{"compound": "diffusion of the Al vacancy in bulk IrAl", "method": "RPBE", "remark": "the same calculation in r2SCAN missed its lab check", "activation energy for migration [eV]": 2.22}
{"compound": "yttrium adatom on the mixed silicon–yttrium termination of CrB-type YSi(001)", "system": "ideal bulk-truncated surface", "method": "DFT (PBEsol)", "remark": "the same calculation in r2SCAN missed its lab check on pure metals' adatoms; this ideal face wouldn't be stable in equilibrium", "migration energy Em for motion along [100] [eV]": 1.66, "activation energy Q for [100] diffusion, formation plus migration, at exact stoichiometry and 300 °C [eV]": 3.20, "energy barrier to migration at right angles to [100] [eV]": 1.79, "Q⊥ (E_f + Em) for diffusion perpendicular to [100], stoichiometric crystal at 300 °C [eV]": 3.33}
{"compound": "wurtzite GaN", "system": "interstitial sulfur diffusion, path: the lowest for long-range travel within one plane, charge 0", "method": "r2SCAN meta-GGA", "remark": "not checked against measurements", "migration energy barrier [eV]": 1.21}
{"compound": "4H-SiC", "system": "interstitial boron diffusion, path: the lowest for long-range travel within one plane, charge +1", "method": "r2SCAN meta-GGA", "remark": "not checked against measurements", "migration energy barrier [eV]": 0.99, "migration volume (positive if pressure raises the barrier) [Å³]": 7.7, "dE_m/dε for in-plane biaxial strain, (001) plane (ε > 0 in tension) [meV/%]": -118, "smallest signed change in migration barrier per unit tensile strain over all orientations, uniaxial stress along [100] [meV/%]": -86, "highest change in migration barrier per unit tensile strain over all orientations, uniaxial stress along [100] [meV/%]": -28}
{"compound": "hcp Co", "system": "interstitial boron diffusion, path: the lowest for long-range travel within one plane", "method": "DFT (PBEsol)", "migration energy barrier [eV]": 1.01}
{"compound": "WSi₂", "space_group": "I4/mmm", "system": "silicon diffusion via vacancies, self-diffusion", "method": "optB86b-vdW on r2SCAN geometries", "remark": "not checked against measurements; activation energies built on it missed their lab check", "in-plane migration barrier, (001) plane [eV]": 0.61, "upper bound on the 3D migration barrier [eV]": 1.06}
{"compound": "rock-salt MgO", "system": "diffusion of the N_O-v_O complex, path: the lowest for long-range travel, charge +1", "method": "r2SCAN meta-GGA", "remark": "not checked against measurements", "migration energy barrier [eV]": 2.58}
{"compound": "diffusion of the Si self-interstitial along the coincidence interface of tetragonal WSi2(110) with Ti-terminated TiN(111)", "system": "4:9 coincidence cell, rotation angle 0.2°, TiN strained by 1.2% and 0.4%", "method": "RPBE", "remark": "the same calculation in r2SCAN missed its lab check; an idealized interface", "ΔEm ([1̄11]) [eV]": 0.90, "Em (in-plane, ⊥ [1̄11]) [eV]": 0.90, "lowest-direction migration energy relative to bulk [eV]": 0.49, "migration barrier in the easiest direction minus the bulk's, plus the segregation energy [eV]": -2.39}
{"compound": "Si vacancy on Si-terminated fluorite CoSi2(311)", "system": "ideal surface with the energetically preferred termination", "method": "RPBE", "remark": "the same calculation in r2SCAN missed its lab check on pure metals' adatoms; this ideal face wouldn't be stable in equilibrium", "migration energy Em for motion along [01̄1] [eV]": 0.39, "activation energy Q for [01̄1] diffusion, formation plus migration, at exact stoichiometry and 300 °C [eV]": 0.69}
{"compound": "Al adatom on Al-terminated L10 TiAl(111)", "system": "ideal surface with the energetically preferred termination", "method": "RPBE", "remark": "the same calculation in r2SCAN missed its lab check on pure metals' adatoms; uses lower magnetic states in which it wasn't relaxed; this ideal face wouldn't be stable in equilibrium", "migration energy Em for motion along [11̄0] [eV]": 0.93, "energy barrier to migration at right angles to [11̄0] [eV]": 1.04}
{"compound": "W", "space_group": "Im3̄m", "system": "vacancy-mediated migration of ruthenium, substituting for W, as a complex with a vacant W site", "method": "r2SCAN meta-GGA", "remark": "not checked against measurements", "3D migration barrier [eV]": 1.79, "energy of the highest solute–vacancy exchange transition state above the lowest-energy solute–vacancy pair [eV]": 1.40, "Eb(solute–vacancy), with Eb > 0 for attraction [eV]": 0.52}
{"compound": "ScAl", "space_group": "Pm3̄m", "system": "Scᵢ", "method": "r2SCAN meta-GGA", "remark": "this method missed its lab check on diffusion in compounds; its lowest form is Sc on Al's site plus Al interstitial; a lower path may exist; uses lower magnetic states in which it wasn't relaxed", "migration energy barrier [eV]": 1.28, "Ea of diffusion including the defect formation energy, stoichiometric compound at 300 °C [eV]": 5.09, "migration barrier Em (reference: lowest metastable intermediate on the minimum-energy path) [eV]": 0.87}
{"compound": "InGaZnO4", "space_group": "P2/m", "system": "Br migration by the interstitial mechanism, with its cations ordered, path: the lowest for long-range travel along one line, charge +1", "method": "DFT (PBEsol)", "remark": "not checked against measurements", "migration energy barrier [eV]": 1.20}
{"compound": "diffusion of the Al self-interstitial along the metastable form of the coincidence interface of NiAl(110) with N-terminated wurtzite AlN(000-1)", "system": "8:11 coincidence cell, rotation angle 12.4°, AlN strained by 3.7% and -2.7%", "method": "r2SCAN meta-GGA", "remark": "this method missed its lab check; an idealized interface; the defect's lowest form includes an antisite, and might come apart; a path might leave an antisite behind; the clean interface may be only metastable", "ΔEm ([11̄0]) [eV]": 1.60}
{"compound": "diamond-cubic Ge", "space_group": "Fd-3m", "system": "Pd migration by the interstitial mechanism, path: the lowest for long-range travel, charge 0", "method": "HSE06 hybrid DFT", "migration energy barrier [eV]": 0.06}
{"compound": "TaN", "space_group": "P6̄m2", "system": "vacancy-mediated migration of silicon, substituting for Ta, as a complex with a vacant Ta site", "method": "RPBE on r2SCAN geometries", "remark": "not checked against measurements; a structure wasn't relaxed in its final electronic state; activation energies built on it missed their lab check", "in-plane migration barrier, (001) plane [eV]": 3.40, "upper bound on the 3D migration barrier [eV]": 4.31, "energy of the highest solute–vacancy exchange transition state above the lowest-energy solute–vacancy pair [eV]": 3.40}
{"compound": "wurtzite AlN", "space_group": "P63mc", "system": "Ni migration by the interstitial mechanism, path: the lowest for long-range travel within one plane, charge 0", "method": "HSE06 hybrid DFT", "remark": "not checked against measurements", "migration energy barrier [eV]": 0.93, "migration volume (positive if pressure raises the barrier) [Å³]": 1.1, "dE_m/dε for in-plane biaxial strain, (001) plane (ε > 0 in tension) [meV/%]": -5, "smallest signed change in migration barrier per unit tensile strain over all orientations, uniaxial stress along [100] [meV/%]": -24, "highest change in migration barrier per unit tensile strain over all orientations, uniaxial stress along [100] [meV/%]": 18}
{"compound": "Hf2Si", "space_group": "I4/mcm", "system": "interstitial Si", "method": "RPBE", "remark": "the same calculation in r2SCAN missed its lab check on diffusion in compounds", "migration barrier along c [eV]": 0.39, "Q∥c (formation plus migration), stoichiometric crystal at 300 °C [eV]": 4.76}
{"compound": "Nb₂N", "space_group": "P3̄1m", "system": "vacancy-mediated migration of silver, substituting for Nb, as a complex with a vacant Nb site", "method": "RPBE on r2SCAN geometries", "remark": "not checked against measurements; activation energies built on it missed their lab check", "in-plane migration barrier, (001) plane [eV]": 3.21, "upper bound on the 3D migration barrier [eV]": 3.56, "energy of the highest solute–vacancy exchange transition state above the lowest-energy solute–vacancy pair [eV]": 0.79}
{"compound": "cubic In₂O₃", "system": "interstitial chlorine diffusion, path: the lowest for long-range travel, charge +1", "method": "r2SCAN meta-GGA", "remark": "not checked against measurements", "migration energy barrier [eV]": 1.41}
{"compound": "fcc Cu", "system": "diffusion of the Ru_Cu-v_Cu complex, path: the lowest for long-range travel", "method": "RPBE", "migration energy barrier [eV]": 1.22}
{"compound": "W adatom on Si/W-terminated W5Si3-type W5Si3(101)", "system": "ideal bulk-truncated surface", "method": "DFT (PBEsol)", "remark": "the same calculation in r2SCAN missed its lab check on pure metals' adatoms; its lowest form is W on Si's site plus Si adatom; a lower path may exist; another, rearranged cut of this plane is lower; this ideal face wouldn't be stable in equilibrium; the path runs obliquely to this direction", "migration energy Em for motion along [1̄1̄1] [eV]": 2.01, "activation energy Q for [1̄1̄1] diffusion, formation plus migration, at exact stoichiometry and 300 °C [eV]": 2.88, "migration energy in the [1̄1̄1] direction referenced to the lowest metastable state on the path [eV]": 1.91, "transition state energy ETS along [1̄1̄1] with the unreconstructed defect as the energy zero [eV]": 1.91, "energy barrier to migration at right angles to [1̄1̄1] [eV]": 2.01, "Q⊥ (E_f + Em) for diffusion perpendicular to [1̄1̄1], stoichiometric crystal at 300 °C [eV]": 2.88}
{"compound": "Os", "space_group": "P6₃/mmc", "system": "vacancy-mediated migration of ruthenium, substituting for Os, as a complex with a vacant Os site", "method": "r2SCAN meta-GGA", "remark": "not checked against measurements", "in-plane migration barrier, (001) plane [eV]": 3.22, "upper bound on the 3D migration barrier [eV]": 3.36, "energy of the highest solute–vacancy exchange transition state above the lowest-energy solute–vacancy pair [eV]": 2.92, "Eb(solute–vacancy), with Eb > 0 for attraction [eV]": 0.04}
{"compound": "diffusion of the Al vacancy in bulk RhAl", "method": "RPBE", "remark": "the same calculation in r2SCAN missed its lab check", "activation energy for migration [eV]": 1.95}
{"compound": "Rh", "space_group": "Fm-3m", "system": "Pt migration by the vacancy mechanism, path: the lowest for long-range travel, on Rh's site, paired with a vacancy of Rh", "method": "r2SCAN meta-GGA", "migration energy barrier [eV]": 1.89}
{"compound": "MoN", "space_group": "Pnma", "system": "vacancy-mediated migration of silicon, replacing molybdenum, paired with a molybdenum vacancy, with b < c < a", "method": "RPBE on r2SCAN geometries", "remark": "not checked against measurements; the perfect host can distort, which makes this less sure; a structure wasn't relaxed in its final electronic state; activation energies built on it missed their lab check", "migration barrier Em (∥ [010]) [eV]": 3.12, "upper bound on the 3D migration barrier [eV]": 3.33, "energy of the highest solute–vacancy exchange transition state above the lowest-energy solute–vacancy pair [eV]": 3.12}
{"compound": "MoSi2", "space_group": "I4/mmm", "system": "Ru migration by the vacancy mechanism, on Mo's site, paired with a vacancy of Mo", "method": "PBEsol on r2SCAN geometries", "remark": "not checked against measurements; an upper bound; activation energies built on it missed their lab check", "in-plane migration barrier, (001) plane [eV]": 6.23, "upper bound on the 3D migration barrier [eV]": 8.20, "energy of the highest solute–vacancy exchange transition state above the lowest-energy solute–vacancy pair [eV]": 5.10}
{"compound": "alpha-CaF₂", "system": "interstitial phosphorus diffusion, path: the lowest for long-range travel within one plane, charge -1", "method": "HSE06 hybrid DFT", "remark": "not checked against measurements", "migration energy barrier [eV]": 0.23}
{"compound": "single Al vacancy on Al₃Lu(111) (L1_2 phase, Al/Lu termination)", "system": "ideal bulk-truncated surface", "method": "r2SCAN meta-GGA", "remark": "this method missed its lab check on pure metals' adatoms; this ideal face wouldn't be stable in equilibrium", "migration energy barrier [eV]": 1.22, "Arrhenius activation energy for diffusion (formation + migration), stoichiometric material at 300 °C [eV]": 1.93, "migration barrier counted from the lowest metastable state on its path [eV]": 1.04}
{"compound": "Nb", "space_group": "Im-3m", "system": "Nb migration by the vacancy mechanism, path: a nearest-neighbour hop", "method": "r2SCAN meta-GGA", "remark": "an unconfirmed saddle", "migration energy barrier [eV]": 0.38}
{"compound": "diffusion of the O self-interstitial along the (-111) twin boundary in monoclinic ZrO2", "system": "charge -2", "method": "r2SCAN meta-GGA", "remark": "not checked against measurements; no finite-size charge correction; the two grains differ in potential", "ΔEm ([101]) [eV]": 1.35, "Em (in-plane, ⊥ [101]) [eV]": 1.35, "lowest-direction migration energy relative to bulk [eV]": 1.15}
{"compound": "rutile SnO2", "space_group": "P42/mnm", "system": "F migration by the vacancy mechanism, path: the lowest for long-range travel, on O's site, paired with a vacancy of O, charge +3", "method": "r2SCAN meta-GGA", "remark": "the pair may not be bound; not checked against measurements", "migration energy barrier [eV]": 1.50}